{"compound": "Cd3MgSe3Te", "space_group": "P3m1", "system": "+0.5% uniaxial strain along [11-20]", "method": "PBEsol", "directional harmonic mean hole mass ⟨1/m_h*⟩⁻¹ [m_0]": 0.318, "ΔE vs. the undeformed cell [meV/atom]": 0.076, "σ (uniaxial, tension positive) [GPa]": 0.196}
{"compound": "ordered Sn0.5Si0.5O2", "space_group": "R-3m", "method": "PBE", "remark": "doubtful", "directional harmonic mean hole mass ⟨1/m_h*⟩⁻¹ [m_0]": 3.711}
{"compound": "ordered GaP0.5As0.5", "space_group": "Pmn2_1", "method": "LDA", "directional harmonic mean hole mass ⟨1/m_h*⟩⁻¹ [m_0]": 0.149}
{"compound": "ZrSnO4", "space_group": "Pnc2", "system": "on the lattice of TiSnO4", "method": "LDA", "directional harmonic mean hole mass ⟨1/m_h*⟩⁻¹ [m_0]": 2.263}
{"compound": "HfSn2GeP4", "space_group": "Cm", "method": "r2SCAN", "remark": "doubtful", "directional harmonic mean hole mass ⟨1/m_h*⟩⁻¹ [m_0]": 0.872}
{"compound": "AuAsO2", "space_group": "R-3m", "method": "PBE", "remark": "doubtful", "directional harmonic mean hole mass ⟨1/m_h*⟩⁻¹ [m_0]": 1.348}
{"compound": "zincblende aluminium arsenide", "system": "-2.4% uniaxial strain along [001]", "method": "PBE", "directional harmonic mean hole mass ⟨1/m_h*⟩⁻¹ [m_0]": 0.240, "ΔE vs. the undeformed cell [meV/atom]": 3.017, "σ (uniaxial, tension positive) [GPa]": -1.645}
{"compound": "yttrium orthotantalate (YTaO4)", "space_group": "P-4m2", "method": "PBEsol", "remark": "doubtful", "directional harmonic mean hole mass ⟨1/m_h*⟩⁻¹ [m_0]": 1.352}
{"compound": "Ti2ZrHfO8", "space_group": "Pm", "method": "PBEsol", "remark": "doubtful", "directional harmonic mean hole mass ⟨1/m_h*⟩⁻¹ [m_0]": 2.696}
{"compound": "BaK2S2", "space_group": "P-3m1", "method": "r2SCAN+D3(BJ)", "remark": "doubtful", "directional harmonic mean hole mass ⟨1/m_h*⟩⁻¹ [m_0]": 2.640}
{"compound": "ZnMn2CdTe4", "space_group": "Pm", "method": "PBE", "remark": "doubtful: the gap is so narrow that the bands may be inverted", "directional harmonic mean hole mass ⟨1/m_h*⟩⁻¹ [m_0]": 0.184}
{"compound": "B3NAs2", "space_group": "Imm2", "method": "GLLB-SC", "directional harmonic mean hole mass ⟨1/m_h*⟩⁻¹ [m_0]": 0.251}
{"compound": "Cd3S2Se", "space_group": "Cm", "system": "-2.25% biaxial strain in the (100) plane, other dimensions held", "method": "PBEsol", "directional harmonic mean hole mass ⟨1/m_h*⟩⁻¹ [m_0]": 0.267, "ΔE vs. the undeformed cell [meV/atom]": 11.93, "average in-plane stress (tensile positive) [GPa]": -3.113}
{"compound": "Cu2GeO2", "space_group": "C2/c", "method": "SCAN", "remark": "doubtful", "directional harmonic mean hole mass ⟨1/m_h*⟩⁻¹ [m_0]": 1.412}
{"compound": "ordered Ge0.1Si0.9", "space_group": "I-4", "method": "revPBE", "directional harmonic mean hole mass ⟨1/m_h*⟩⁻¹ [m_0]": 0.208}
{"compound": "LiHTaNbO6", "space_group": "R3", "method": "mBJ", "directional harmonic mean hole mass ⟨1/m_h*⟩⁻¹ [m_0]": 1.995}
{"compound": "TiZrBa2O6", "space_group": "P4/mmm", "system": "+2% biaxial strain in the (110) plane", "method": "r2SCAN", "remark": "doubtful", "directional harmonic mean hole mass ⟨1/m_h*⟩⁻¹ [m_0]": 1.406}
{"compound": "GeSiN2O", "space_group": "Cm", "system": "-2.25% biaxial strain in the (100) plane, other dimensions held", "method": "r2SCAN", "directional harmonic mean hole mass ⟨1/m_h*⟩⁻¹ [m_0]": 1.883, "ΔE vs. the undeformed cell [meV/atom]": 13.61, "average in-plane stress (tensile positive) [GPa]": -7.364}
{"compound": "AlB3N4", "space_group": "Amm2", "system": "at 1.5 GPa", "method": "LDA", "remark": "doubtful", "directional harmonic mean hole mass ⟨1/m_h*⟩⁻¹ [m_0]": 1.319}
{"compound": "AlBN2", "space_group": "P3m1", "method": "AM05", "directional harmonic mean hole mass ⟨1/m_h*⟩⁻¹ [m_0]": 0.833}
{"compound": "Al5BN6", "space_group": "P3m1", "system": "at 2.5 GPa", "method": "PBEsol", "directional harmonic mean hole mass ⟨1/m_h*⟩⁻¹ [m_0]": 0.865}
{"compound": "GaAlInP3", "space_group": "Cm", "method": "PBEsol", "directional harmonic mean hole mass ⟨1/m_h*⟩⁻¹ [m_0]": 0.245, "total energy minus that of the P3m1 configuration in which 33% of pairs are unlike [meV/atom]": -7.406}
{"compound": "ordered Hf0.25Zr0.75O2", "space_group": "P-4m2", "system": "+2.4% uniaxial strain along [001]", "method": "PBEsol", "directional harmonic mean hole mass ⟨1/m_h*⟩⁻¹ [m_0]": 1.287}
{"compound": "ScGaGeSiO7", "space_group": "P1", "method": "optB88-vdW", "directional harmonic mean hole mass ⟨1/m_h*⟩⁻¹ [m_0]": 3.019}
{"compound": "BaCs4Br6", "space_group": "R-3c", "system": "+3.6% uniaxial strain along [11-20]", "method": "PBE", "remark": "doubtful", "directional harmonic mean hole mass ⟨1/m_h*⟩⁻¹ [m_0]": 2.163}
{"compound": "HfTi3O8", "space_group": "C2/m", "system": "-1% biaxial strain in the (100) plane", "method": "PBEsol", "directional harmonic mean hole mass ⟨1/m_h*⟩⁻¹ [m_0]": 3.256, "ΔE vs. the undeformed cell [meV/atom]": 2.292, "average in-plane stress (tensile positive) [GPa]": -3.192}
{"compound": "GaAlCr2O6", "space_group": "R3", "method": "PW91", "remark": "not the ground state; doubtful", "directional harmonic mean hole mass ⟨1/m_h*⟩⁻¹ [m_0]": 5.271}
{"compound": "PdCs2C2", "space_group": "P-3m1", "method": "PBE", "directional harmonic mean hole mass ⟨1/m_h*⟩⁻¹ [m_0]": 0.598}
{"compound": "γ-copper monobromide", "space_group": "F-43m", "system": "+2% biaxial strain in the (111) plane", "method": "PBEsol", "directional harmonic mean hole mass ⟨1/m_h*⟩⁻¹ [m_0]": 0.356, "ΔE vs. the undeformed cell [meV/atom]": 3.503, "average in-plane stress (tensile positive) [GPa]": 1.544, "measured": "unstrained CuBr (F-43m): hole mass = 1.4 m_e"}
{"compound": "Be3Cd3S5Se", "space_group": "P3m1", "method": "LDA", "directional harmonic mean hole mass ⟨1/m_h*⟩⁻¹ [m_0]": 0.537}
{"compound": "ordered In0.25Ga0.75S", "space_group": "P3m1", "system": "on the lattice of InGa3Se4", "method": "r2SCAN+D3(BJ)", "directional harmonic mean hole mass ⟨1/m_h*⟩⁻¹ [m_0]": 0.719}
{"compound": "B3P2As", "space_group": "I-4m2", "system": "+1% uniaxial strain along [100], other dimensions held", "method": "GFN1-xTB (tight binding)", "directional harmonic mean hole mass ⟨1/m_h*⟩⁻¹ [m_0]": 0.221, "ΔE vs. the undeformed cell [meV/atom]": 1.335, "σ (uniaxial, tension positive) [GPa]": 3.420}